At the r2SCAN level, Li11ZrSb5 in #8 shows a largest transverse coefficient e31,f of a clamped film of 0.22 C/m².